Calculated properties

DFT (r2SCAN) run on LiNiUSe₃ (P2₁/m, #11) finished: site moments (Ni) = -0.79 μB, site moments (U) = 2.03 μB
DFT (r2SCAN) run on ScCo₂CP (Cmcm, #63) finished: site moments (Sc) = 0.04 μB, site moments (Co) = 0.20 μB
r2SCAN+rVV10 run on C12H16Cl2N4Ni (P21/c) finished: site moments (Ni) = 1.58 μB, site moments (Cl) = 0.05 μB
DFT (r2SCAN) run on Sr₂MnPt₃Sn₄ (P4̄m2, #115) finished: site moments (Mn) = 4.02 μB
DFT (r2SCAN) run on CrPt₅P (P4/mmm, #123) finished: site moments (Cr) = 3.32 μB
DFT (r2SCAN) run on GdY₃S₆ (P2₁/m, #11) finished: site moments (Gd) = 6.99 μB
DFT (r2SCAN) run on Mn3RhSe6 (R3) finished: site moments (Rh) = 0.11 μB
DFT (r2SCAN) run on Ca₂La₃NpN₆ (P1̄, #2) finished: site moments (Np) = 1.82 μB
DFT (r2SCAN) run on ScHfNb (P4/nmm, #129) finished: site moments (Sc) = -0.08 μB, site moments (Hf) = 0.19 μB
r2SCAN+U run on K2FeCr2O8·2H2O (P-1) finished: site moments (Fe) = 3.45 μB, site moments (Cr) = 0.03 μB
DFT (r2SCAN) run on Na₄OsO₅ (I4, #79) finished: site moments (Os) = 0.80 μB
r2SCAN+rVV10 run on PtS2O6F2 (P-3) finished: site moments (Pt) = 1.33 μB, site moments (O) = 0.05 μB